With PBEsol, we obtain for Al2GaBNP3 [Amm2, No. 38] a lattice constant a of 3.475 Å, a lattice constant b of 7.093 Å and a lattice constant c of 10.08 Å.
With PBE+D3(BJ), we obtain for PbSiN2 [P3m1] a lattice constant a of 3.120 Å, a lattice constant c of 7.129 Å, a density of 7.274 g/cm³, a mean distance to the nearest neighbour of 1.887 Å and a mean spacing of the layers of 7.129 Å.
With PBEsol, we obtain for Ge2BiSbTe5 [Cm] a lattice constant a of 13.45 Å, a lattice constant b of 6.059 Å, a lattice constant c of 9.516 Å, a density of 6.705 g/cm³, a mean distance to the nearest neighbour of 2.865 Å and a β of the conventional cell of 134.6 °.
With PBE+D3(BJ), we obtain for Ga4TeSe2S [P3m1] a lattice constant a of 3.813 Å and a lattice constant c of 15.95 Å.
Calculations on TiGeSi [Fdd2, No. 43] with PBEsol yield a lattice constant a of 4.875 Å, a lattice constant b of 8.618 Å and a lattice constant c of 8.354 Å.
With PBE, we obtain for a niobium substitutional on molybdenum (Nb_Mo) in intermetallic MoAl5 [R-3c, No. 167] (substituted fraction x = 1/8) a lattice constant a of 4.961 Å, a lattice constant c of 26.36 Å, a mean distance from the doped site to its 12 nearest neighbours of 2.816 Å and a change in volume per atom of 0.620 %.
With PBEsol, we obtain for titanium niobium nitride (TiNbN2) [I41/amd, No. 141] a lattice constant a of 4.299 Å and a lattice constant c of 8.592 Å.
Calculations on an indium substitutional on germanium (In_Ge) in GeSb2Se4 [R3m, No. 160] (substituted fraction x = 1/4) with rev-vdW-DF2 yield a lattice constant a of 4.039 Å, a lattice constant c of 38.84 Å, a mean distance from the doped site to its 3 nearest neighbours of 2.746 Å and a change in volume per atom of 0.626 %.
Calculations on intermetallic TiWCu [P3m1, No. 156] with PBE yield a lattice constant a of 4.554 Å and a lattice constant c of 2.516 Å.
Calculations on ZrWN2 [P-6m2] with PBEsol yield a lattice constant a of 3.641 Å, a lattice constant c of 4.379 Å, a density of 10.01 g/cm³, a mean distance to the nearest neighbour of 2.102 Å and a shortest distance between two atoms of 2.102 Å.
With PBE, we obtain for MgZn3O4 [Pm-3m] a lattice constant a of 4.313 Å.
With PBE, we obtain for a hafnium substitutional on niobium (Hf_Nb) in tantalum niobium phosphide (TaNb2P3) [P-6m2, No. 187] (substituted fraction x = 1/8) a lattice constant a of 3.339 Å, a lattice constant c of 10.05 Å, a mean distance from the doped site to its 6 nearest neighbours of 2.593 Å and a change in volume per atom of 1.061 %.
With PBEsol, we obtain for Te substituting for P (next to 3 Al and 1 Ga) in GaAlP2 [R3m] (under +4.5% of biaxial strain in the (0001) plane ({111} on the underlying cubic axes), 1 in 14) a lattice constant a of 4.031 Å, a lattice constant c of 18.57 Å, a mean distance from the doped site to its 4 nearest neighbours of 2.706 Å and a change in volume per atom of 0.396 %.
Calculations on a gallium substitutional on silicon (Ga_Si) (site 4 of 5) in GeSi5N8 [Pm, No. 6] (substituted fraction x = 1/10) with PBEsol yield a lattice constant a of 7.738 Å, a lattice constant b of 2.959 Å, a lattice constant c of 7.746 Å, a mean distance from the doped site to its 4 nearest neighbours of 1.862 Å and a change in volume per atom of 2.280 %.
Calculations on lead phosphide (PbP6) [P-1, No. 2] with PBEsol (remark: doubtful) yield a lattice constant a of 3.471 Å, a lattice constant b of 5.535 Å, a lattice constant c of 7.605 Å, a density of 4.856 g/cm³, a mean distance to the nearest neighbour of 2.328 Å and a mean distance from Pb to its 6 nearest neighbours of 2.958 Å.
With PBE, we obtain for gold [Im-3m, No. 229] a lattice constant a of 3.301 Å, a density of 18.18 g/cm³, a mean distance to the nearest neighbour of 2.859 Å and a mean distance from Au to its 8 nearest neighbours of 2.859 Å. Experimentally, Au (fc cubic, Fm-3m) has a density of 19.3 g/cm³ (293 K).